HLE17 gives Cd3Mn3Se4Te2 in P3m1 (in the unit cell of Mg3Mn3Se4Te2) a max. atomic spin moment ms of 4.540 μB. r2SCAN+D3(BJ) predicts that C2H3AgClN in P21/m has a d_min(Cl–first shell) of 2.389 Å. r2SCAN+D3(BJ) predicts that InGeSbS in P3m1 has a lowest zone-center optical phonon frequency (negative if imaginary) of 43.75 cm-1. LDA gives Mg4GeTe3S2 in Cm (remark: doubtful: it includes the strain energy of another functional's geometry) a ΔHf of -0.88 eV atom⁻¹. LDA predicts that zinc-blende ZnS (+3% [110] uniaxial strain) has a strain-induced change in total energy of 4.899 meV per atom and a tension-positive uniaxial stress of 2.982 GPa. HSEsol gives SrCaFe4Ge4 in Cmmm a net magnetization of 1.12 μB per atom. TPSSh predicts that half-Heusler ScRhTe (+1.5% (001) biaxial strain) has a volume of 20.8 A^3/atom. BEEF-vdW predicts that AuAg in R-3m has a ΔHf of -0.04 eV atom⁻¹. Measurements on Ag0.5Au0.5 (alloy, Fm-3m) find a formation enthalpy of -0.95 kcal/mol (solid solution).